MS-PBEl run on ordered AlP0.75As0.25 (11-20) (P3m1, #156), film thickness 3.9 Å finished: computed band gap = 2.48 eV
r²SCAN run on AlCu4Ca2Ge3 (P-4m2, #115), neutral missing Cu atom (site 3 of 3), supercell of 30 atoms finished: mean outward shift of the defect site's first shell of neighbours = -0.018 Å, largest shift of a host atom = 0.197 Å
EAM (force field) run on AuPdPt2Mg4 (R-3m, #166) (remark: without LO-TO splitting) finished: highest zone-center phonon frequency = 302 cm⁻¹
r2SCAN+D3(BJ) run on Zr5P2Se4 (C2/m, #12), neutral missing Se atom (6-fold site), 33-atom supercell, elemental reference states finished: formation energy = 4.73 eV
MACE-MPA-0 (machine-learned potential) run on MnZn2AgS4 (I-42m, #121), Al-for-Zn substitution, site fraction 1/8 finished: substitution energy = -1.41 eV
mBEEF run on Nb2SnPtS8, neutral missing S atom (site 1 of 8) in a sheet, supercell of 36 atoms finished: density of states within about 0.4 eV of the Fermi level = 0.297 states/eV per atom
PBEsol+DMFT run on CrRbI3 (100) (C2/m, #12), film thickness 13.6 Å (remark: doubtful: the cell's symmetry or starting geometry may have kept it from a lower structure) finished: computed band gap = 0.69 eV
HSE run on Ba2C2Br (C2/c, #15) (remark: doubtful: the average over energy may be far from the value at the Fermi level itself, and can even change the other way) finished: density of states within about 0.4 eV of the Fermi level = 0.327 states/eV per atom
GGA-PBEsol run on FeNi3 (110) (P4/mmm, #123), film thickness 7.0 Å finished: net magnetic moment = 1.18 μB per atom
Stillinger-Weber (force field) run on CdZnSSe (Pm), (010) surface, 14.1 Å film finished: surface energy = 0.89 J/m²
r²SCAN run on VZnO3 (010) (Cmcm, #63), film thickness 20.3 Å finished: surface energy = 0.81 J/m²
N12 run on Ni5Fe3 (11-20) (R3m, #160), film thickness 6.2 Å finished: density of states within about 0.2 eV of the Fermi level = 1.277 states/eV per atom, spin polarisation near the Fermi level = -71.52 %, largest spin moment on one atom = 2.804 μB
GGA-PBEsol run on GaAgMg6 (Fmmm, #69) finished: volume = 20.4 Å³ per atom
MACE-MPA-0 (machine-learned potential) run on rock-salt TiC (Fm-3m), Pd substituting for Ti, 1 in 16 finished: substitution energy = 4.86 eV
r2SCAN+D3(BJ)-ATM run on Sc4GeO8 (100) (C2/m, #12), film thickness 15.1 Å finished: computed smallest direct gap = 3.776 eV
TM run on SnSi15 (P3m1), neutral Si vacancy (site 5 of 15), 64-atom cell, Si-rich (remark: doubtful: it includes the strain energy of another functional's geometry) finished: formation energy = 2.67 eV